Task: estimate the BLYP result for cubic TaCo₄Ag (space group F-43m).
Answer: density of states N(E) averaged over approximately E_F ± 0.4 eV 1.275 states/eV per atom, spin polarisation near the Fermi level -45.25 % and highest spin magnetic moment among all atomic sites 0.753 μ_B

Q: What does GGA-PBEsol give for In substituting for Sc (site 1 of 2) in Sc3SiS2 (space group C2/m) (1 in 15)?
A: The substitutional energy is 3.51 eV.